DFT results

According to HSE06 (relaxed in HSE06), the N dopant at the O site of amorphous Ga-Zn-O with cation ratio Ga:Zn = 5:1 (remark: a learned potential made the glass; not checked against measurements, and a related check on crystals missed; the sites that gave a value needn't be typical) has an O vacancy filling energy standard deviation across sites (½N2 as the source, initial charge +2, final charge -1, Fermi energy at the CBM) of 0.70 eV.